Simulation summary

We ran HISS on As substituting for P in KPO2H2 [C2/c] (1 in 4) and found that its calculated maximum gap around the Fermi energy is 7.377 eV and its calculated HOMO-LUMO energy gap ΔE$_{HL}$ is 7.377 eV.